Computed values

When an In atom (with a share of the trapped electrons; neighbours O at 2.13, 2.19 and 2.21 Å; nearest metal Ga at 2.80 Å; 4.32 Å from the defect) at interstitial H (charge -1; as a hydroxyl; nearest metals Ga at 2.3 Å, Zn at 2.6 Å, Ga at 2.6 Å, In at 2.8 Å and Zn at 2.9 Å) in a-InGaZnO (In:Ga:Zn = 1:4:1) is calculated with LAK on r2SCAN geometries (remark: such values missed their lab check, which had only other elements; a learned potential made the glass; metals trap two of the electrons, and in HSE06 such forms are almost never as stable as charge +1; includes a lasting rearrangement of the glass), the quadrupole coupling C_Q of ¹¹⁵In is -351 MHz and the field-gradient asymmetry η is 0.45.
We ran transition-state theory on RPBE//r2SCAN+rVV10 on the reaction PH3(g) + Cl* → PH2* + HCl(g) (exchange with a surface group; the molecule's H atom bonds to the surface group's Cl atom, and the rest of the molecule stays on the surface) at a surface Ga atom on otherwise clean GaAs(110) (a neighbouring As bears H, 1.35 nm² cell) (remark: not checked against measurements; a lower path may exist; the barrier may be largely the molecule's release from another site) and found that its log10 of the rate of crossing the barrier in s⁻¹ (from the gas at 1 Torr, per free site, 400 °C) is -5.7, its log10 of the rate of crossing the barrier in s⁻¹ (from the gas at 1 Torr, per free site, 550 °C) is -4.2, its log10 of the rate of crossing the barrier in s⁻¹ (from the gas at 1 Torr, per free site, 700 °C) is -3.1, its log10 of the rate constant of crossing the barrier in s⁻¹ (from the adsorbed state, 400 °C) is 2.9, its log10 of the rate constant of crossing the barrier in s⁻¹ (from the adsorbed state, 550 °C) is 4.7 and its log10 of the rate constant of crossing the barrier in s⁻¹ (from the adsorbed state, 700 °C) is 5.9.